{"compound": "cubic IrRhAl2", "space_group": "Fm-3m", "method": "DFT (PBEsol)", "calculated E_g [eV]": 0.00}
{"compound": "hexagonal TaAl", "space_group": "P-6m2", "measured": "TaAl (phase not stated): band gap = 0 eV (metallic, no gap)", "method": "hybrid DFT (HSE06)", "calculated E_g [eV]": 0.00}
{"compound": "monoclinic Sc2SnSiO7", "space_group": "Cm", "method": "HLE16", "calculated E_g (direct) [eV]": 4.532}
{"compound": "orthorhombic SrGa4", "space_group": "Fmmm", "method": "DFT (PBEsol)", "calculated E_g [eV]": 0.00}
{"compound": "tetragonal Ir2PtNiAl2", "space_group": "P4mm", "method": "PET-OMat-S (machine-learned potential)", "lowest q = 0 optical phonon frequency ν_opt (minus sign if imaginary) [cm-1]": 74.05}
{"compound": "CsNbOBrCl3", "space_group": "P1", "method": "DFT (PBEsol)", "bulk modulus [GPa]": 8}
{"compound": "Zn3SSeTe", "space_group": "Imm2", "method": "WC", "volume per atom [Å^3/atom]": 23.6}
{"compound": "tetragonal ZnIn2ZrN4", "space_group": "I-4", "method": "DFT (PBEsol)", "remark": "doubtful", "hole eff. mass (directional harmonic avg.) [m0]": 1.696}